{"compound": "Cu", "space_group": "Fm-3m", "system": "migration of the He interstitial, He in 3-fold Cu coordination at the rate-determining saddle point for three-dimensional diffusion", "method": "DFT-r2SCAN", "Bader charge of He [e]": -0.11, "Bader volume of He [Å³]": 3.8}
{"compound": "dried amorphous SiO2 substrate with exposed, strained silicon sites and 1.4 × 10¹⁴ free OH groups per cm²", "system": "C atom (in C3H7Cl2Si; bonded to 2 H, C and Si) of reacted Si(nPr)Cl3 (split into C3H7Cl2Si (on O) and Cl (on Si)), surface coverage 0.69 nm⁻²", "method": "PBEsol ΔSCF on r2SCAN+rVV10 geometries", "remark": "its lab check passed, but had no case like this; one small patch, and a learned potential made the glass; the surface is metastable, as it has a lower form; other products may be lower", "core-level C 1s binding energy (from the vacuum level of the adsorbate-free surface, calibrated to one measured line) [eV]": 290.17}
{"compound": "Cl–Sb pair (neutral atoms, isolated)", "system": "zero of energy at infinitely separated atoms, lowest electronic state obtained", "method": "scalar-relativistic Hartree-Fock", "remark": "not checked against measurements", "interaction energy (1.2 Å apart) [eV]": 69.93, "interaction energy (1.3 Å apart) [eV]": 47.19, "interaction energy (1.4 Å apart) [eV]": 31.07, "interaction energy (1.5 Å apart) [eV]": 19.80, "interaction energy (1.6 Å apart) [eV]": 12.07, "interaction energy (1.8 Å apart) [eV]": 3.379}
{"compound": "amorphous In-Ga-Zn oxide (In:Ga:Zn = 1:1:4)", "system": "O atom (bonded to 1 In, 2 Ga and 1 Zn; 3.56 Å from the defect) at an O vacancy holding two H (charge +2; as one H on metal and a hydroxyl; the missing O was bonded to 1 In and 3 Zn; nearest metals Zn at 1.9 Å, Zn at 2.0 Å, Zn at 2.4 Å, In at 2.6 Å and Ga at 3.1 Å)", "method": "HSE06 on r2SCAN geometries", "remark": "such values missed their lab check; a learned potential made the glass", "quadrupole coupling C_Q of ¹⁷O [MHz]": -2.25}
{"compound": "HBr* dissociation to Br* and H* on the Si-terminated Mo5Si3(110) surface", "method": "harmonic transition-state theory on rev-vdW-DF2", "remark": "this method missed its lab check on barriers; no saddle was found on the path", "log10 of the forward rate constant in s⁻¹ (200 °C)": 12.9, "log10 of the forward rate constant in s⁻¹ (300 °C)": 13.0, "log10 of the forward rate constant in s⁻¹ (400 °C)": 13.1, "log10 of the backward rate constant in s⁻¹ (300 °C, per site at unit coverages)": -3.2, "log10 of the reaction probability per collision from the gas (300 °C)": 0.0}
{"compound": "a free-standing (100) film of 8 cation layers cut from anatase (I41/amd) TiO2", "system": "2×1 cell, with 4 × (O replaced by NH) on each face per 72 Å² cell", "method": "PBEsol on r2SCAN+rVV10 geometries", "remark": "not checked against measurements; these methods wrongly put other TiO2 phases below rutile", "energy relative to the bulk rutile (P42/mnm) phase and free NH3 and H2O at 0 K [meV per cation]": 348.9, "energy of the crystal that it was cut from relative to the bulk rutile (P42/mnm) phase [meV per cation]": -63.4}
{"compound": "gas-phase reaction Al(C2H5)2(MeCp) → Al(C2H5)2 + MeCp", "method": "RPBE//PBE0-D3(BJ)", "remark": "not checked against measurements", "reaction enthalpy at 298 K [kJ/mol]": 251.2}
{"compound": "GaN", "system": "Ga antisite on the N site, charge +2, spin 1, about C3v symmetry, nucleus: N with 4 Ga at 1.91 to 1.96 Å, 3.28 Å from the atom with the most spin, mean of 6 alike", "method": "DFT-HSE06", "principal ¹⁴N hyperfine value (smallest in size) [MHz]": 5.38, "principal ¹⁴N hyperfine value (middle in size) [MHz]": 5.41, "principal ¹⁴N hyperfine value (largest in size) [MHz]": 11.3, "core-polarization part of the isotropic ¹⁴N hyperfine coupling [MHz]": -1.83}